| crystal | space group | system | theory | remark | result |
|---|---|---|---|---|---|
| tetragonal Pd₂Si₂Y | I4/mmm, #139 | Pt_{Pd}, 5.56% Pt | r²SCAN | - | a-axis lattice constant 4.136 Å; unit-cell edge length c 9.923 Å; average nearest-neighbor distance at the 4-coordinate dopant site 2.447 Å; atomic volume change ΔΩ/Ω0 0.050 % |
| tetragonal Nb₂Si₂V | P4/mbm, #127 | v_{Nb}[0], 30-atom cell | HSE | - | density of states within about 0.4 eV of the Fermi energy 0.392 states/eV per atom |
| monoclinic Au₃InPd₃Sb | Pm, #6 | - | HSE | - | calculated Eg 0.00 eV |
| Mo₂Nb₃W | - | (010) surface slab, about 8 Å thick ({100} on the underlying tetragonal axes), with Ta for the outermost Mo | r²SCAN | - | density of states within about 0.2 eV of the Fermi energy 0.935 states/eV per atom |
| monoclinic CuIn₂Sb₂(001) | P2₁/c, #14 | 5.6 Å film | HSE | - | calculated Eg 0.00 eV |
| tetragonal InN₇Sc₆ | I4/mmm, #139 | - | SCAN+rVV10 | - | enthalpy of formation -1.94 eV/atom |
| L12 AgPt₃(311) | - | 4.8 Å film | HSEsol | - | density of states within about 0.2 eV of the Fermi energy 0.518 states/eV per atom |
| orthorhombic CrCuO₂ | Cmcm, #63 | V_{O}[0], 32-atom cell, from the pure elements | r²SCAN | - | formation energy E_f 5.12 eV |
| tetragonal CaIn₂Ir₄Sn₄ | I4̄2m, #121 | - | r²SCAN+SOC | - | density of states within about 0.4 eV of the Fermi energy 0.240 states/eV per atom |
| hexagonal AgC₃Ti₄ | P6₃/mmc, #194 | B_{C} (site 2 of 2), 5.56% B | r²SCAN | - | density of states within about 0.4 eV of the Fermi energy 0.442 states/eV per atom |
| monoclinic AuBr₄Rb(001) | P2₁/c, #14 | 4.4 Å film | HSE | - | calculated Eg^dir 2.580 eV |
| orthorhombic ordered In₀.₃₇₅Ga₀.₆₂₅P | Amm2, #38 | Sn_{P} (site 1 of 5), 1 in 16 | HSE | doubtful | substitution energy E_sub 2.16 eV |